First-principles data

When the C-C pair (C<sub>O</sub>–C<sub>O</sub>) in corundum (Al<sub>2</sub>O<sub>3</sub>) (charge 0, spin 1, about C1 symmetry, nucleus: Al with 5 O at 1.86 to 2.02 Å and 1 C at 2.05 Å, 2.95 Å from the atom with the most spin) is calculated with HSE06 (remark: the isotropic part lacks core polarization), the isotropic ²⁷Al hyperfine coupling a is 93.7 MHz and the axial ²⁷Al hyperfine coupling b (A∥ = a + 2b) is 6.41 MHz. We ran r²SCAN on HSE06 geometries on Mg on Al's site next to Zn on Al's site in wurtzite AlN (P63mc) (charge 0, spin 1, about Cs symmetry, nucleus: Al with 4 N at 1.88 to 1.93 Å, 4.94 Å from the atom with the most spin) (remark: the isotropic part lacks core polarization) and found that its isotropic ²⁷Al hyperfine coupling a is -8.86 MHz and its axial ²⁷Al hyperfine coupling b (A∥ = a + 2b) is 0.55 MHz.